First-principles data

## SrZr2F11 in Ibam
r2SCAN meta-GGA results
saturation magnetization: 0.051 T
spin polarization at E_F: -100 %